Computed values

## Tl6WO12 (space group R-3), (0001) surface
DFT (r2SCAN) results
surface energy: 0.53 J/m²

## CaLa2S4 (calcium lanthanum sulfide) (space group I-42d, No. 122), (100) face
r2SCAN+rVV10 results
surface energy: 0.85 J/m²

## MoOs3 (space group P63/mmc, No. 194), (10-13) face
DFT (r2SCAN) results
surface energy: 3.28 J/m²

## Tm2CdIn5 (space group Pbam), (041) surface
DFT (r2SCAN) results
surface energy: 0.86 J/m²

## Ti4V3 (space group R-3m, No. 166), (01-15) face
DFT (r2SCAN) results
surface energy: 2.08 J/m²

## Hf3Co2In3 (space group P-62m, No. 189), (10-10) face, NSP calculation
DFT (PBEsol) results
surface energy: 1.59 J/m²

## CaLu2Co9 (space group R-3m, No. 166), (01-18) face
DFT (r2SCAN) results
surface energy: 1.88 J/m²

## HgZn2Se3 (space group Imm2, No. 44), (010) face
r2SCAN+rVV10 results
surface energy: 0.44 J/m²

## MnCo5Al4 (space group P4/mmm, No. 123), (105) face
DFT (r2SCAN) results
surface energy: 2.37 J/m²

## Sc7Ru2Te2 (space group Imm2, No. 44), (051) face
DFT (r2SCAN) results
surface energy: 0.92 J/m²

## α-manganese arsenide (space group P63/mmc, No. 194), (10-10) face
DFT (r2SCAN) results
surface energy: 0.88 J/m²

## Ti3N2 (space group R-3c, No. 167), (01-12) face
DFT (PBEsol) results
surface energy: 2.41 J/m²

## MgZr3Zn4 (space group I4/mmm), (114) surface
DFT (r2SCAN) results
surface energy: 1.63 J/m²

## Nb3AlC2 (space group P63/mmc, No. 194), (0001) face
DFT (r2SCAN) results
surface energy: 2.45 J/m²

## C1b MnAuSn, (110) face
DFT (r2SCAN) results
surface energy: 1.05 J/m²

## Y3IrO6 (space group R-3), (21-31) surface
DFT (r2SCAN) results
surface energy: 1.31 J/m²